First-principles data

With r2SCAN+rVV10, we obtain for the reaction Hf(NMe2)4 → Hf(NMe2)3* + NMe2* (Hf(NMe2)4 = tetrakis(dimethylamido)hafnium) at a full inhibitor layer of pyridine (bound by pyridine → C5H4N* + ½ H2; 4.7 per nm²) on W(110) (clean surface) (slab cell with a surface area of 1.48 nm²) (remark: an unconfirmed saddle; the inhibitors move aside, over an unknown barrier) a Hf–N distance between the reacting atoms in the transition state of 3.23 Å and a N–W distance between the reacting atoms in the transition state of 2.25 Å.